{"formula": "monoclinic sodium protactinium plutonium selenide Na₂Pa₂PuSe₆", "sg": "C2/m, No. 12", "xc": "r2SCAN+rVV10", "local magnetic moment on Pa [μB]": 1.11, "local magnetic moment on Pu [μB]": 5.12}
{"formula": "Co5CuAl6", "sg": "Cmmm", "xc": "r2SCAN", "local magnetic moment on Cu [μB]": 0.04}
{"formula": "cubic intermetallic ScHfZn₄", "sg": "F4̄3m, No. 216", "xc": "r2SCAN", "local magnetic moment on Sc [μB]": 0.51, "local magnetic moment on Hf [μB]": 0.52}
{"formula": "trigonal chromium cobalt arsenide CrCoAs₂", "sg": "P3̄m1, No. 164", "xc": "r2SCAN", "local magnetic moment on Cr [μB]": 2.91, "local magnetic moment on Co [μB]": 0.56, "local magnetic moment on As [μB]": -0.14}
{"formula": "hexagonal intermetallic VRu₃", "sg": "P6₃/mmc, No. 194", "xc": "r2SCAN", "local magnetic moment on V [μB]": 0.52, "local magnetic moment on Ru [μB]": -0.10}
{"formula": "orthorhombic manganese chromium telluride MnCr₂Te₄", "sg": "Fdd2, No. 43", "xc": "r2SCAN", "local magnetic moment on Mn [μB]": 4.19, "local magnetic moment on Cr [μB]": 3.47}
{"formula": "cubic Mn₃SeS₃", "sg": "I4̄3m, No. 217", "xc": "r2SCAN", "local magnetic moment on Mn [μB]": 4.04, "local magnetic moment on Se [μB]": -0.14}
{"formula": "cubic niobium rhodium antimonide NbRhSb", "sg": "F4̄3m, No. 216", "xc": "r2SCAN", "local magnetic moment on Nb [μB]": 0.69, "local magnetic moment on Rh [μB]": 0.05}
{"formula": "orthorhombic intermetallic TiNbCo", "sg": "Cmcm, No. 63", "xc": "r2SCAN", "local magnetic moment on Ti [μB]": -0.25, "local magnetic moment on Nb [μB]": -0.05, "local magnetic moment on Co [μB]": 1.49}
{"formula": "Ti4Mn5Al", "sg": "P4/mmm", "xc": "r2SCAN", "local magnetic moment on Al [μB]": -0.13}
{"formula": "rhombohedral uranium arsenide UAs", "sg": "R3̄m, No. 166", "xc": "r2SCAN", "local magnetic moment on U [μB]": 2.45, "local magnetic moment on As [μB]": -0.10, "experimental value": "UAs (phase not stated): ordered moment 1.93 μB (for U, 78 K, neutron diffraction)"}
{"formula": "orthorhombic titanium vanadium oxide Ti₂VO₄", "sg": "Fdd2, No. 43", "xc": "r2SCAN+U", "local magnetic moment on Ti [μB]": -0.59, "local magnetic moment on V [μB]": 2.00}
{"formula": "monoclinic lead iridium fluoride Pb₂IrF₈", "sg": "C2/m, No. 12", "xc": "r2SCAN", "local magnetic moment on Ir [μB]": 0.50}
{"formula": "Cr2Ni9Cu", "sg": "P4/mmm", "xc": "r2SCAN", "local magnetic moment on Cu [μB]": 0.04}
{"formula": "tetragonal UOTe", "sg": "P4/nmm, No. 129", "xc": "r2SCAN", "local magnetic moment on U [μB]": 1.79, "local magnetic moment on O [μB]": -0.05, "local magnetic moment on Te [μB]": -0.10, "experimental value": "ordered moment 2.7 μB (for U, 78 K)"}
{"formula": "trigonal rubidium plutonium tin chloride RbPuSnCl₆", "sg": "P312, No. 149", "xc": "r2SCAN+U", "local magnetic moment on Pu [μB]": 4.72}
{"formula": "orthorhombic scandium antimonide Sc₅Sb", "sg": "Cmmm, No. 65", "xc": "r2SCAN", "local magnetic moment on Sb [μB]": -0.05}
{"formula": "Sr2EuReO6", "sg": "C2/m", "xc": "r2SCAN", "local magnetic moment on Eu [μB]": 6.28, "local magnetic moment on Re [μB]": 0.72}
{"formula": "tetragonal silver plutonium selenide AgPuSe₂", "sg": "P4̄2₁m, No. 113", "xc": "r2SCAN+rVV10", "local magnetic moment on Pu [μB]": 4.82, "local magnetic moment on Se [μB]": -0.07}
{"formula": "Sc3MgC", "sg": "C2/m", "xc": "r2SCAN", "local magnetic moment on C [μB]": -0.04}
{"formula": "monoclinic intermetallic MoCoNi₃", "sg": "Cm, No. 8", "xc": "r2SCAN", "local magnetic moment on Mo [μB]": -0.12, "local magnetic moment on Co [μB]": 1.68}
{"formula": "triclinic cesium vanadium bromide CsV₂Br₈", "sg": "P1̄, No. 2", "xc": "r2SCAN+U+rVV10", "local magnetic moment on V [μB]": 1.48}
{"formula": "hexagonal titanium iron telluride Ti₆FeTe₂", "sg": "P6̄2m, No. 189", "xc": "r2SCAN", "local magnetic moment on Fe [μB]": 1.65}
{"formula": "Ti2Fe5GaB2", "sg": "P4/mbm", "xc": "r2SCAN", "local magnetic moment on Ti [μB]": -0.58, "local magnetic moment on Ga [μB]": -0.05, "local magnetic moment on B [μB]": -0.11}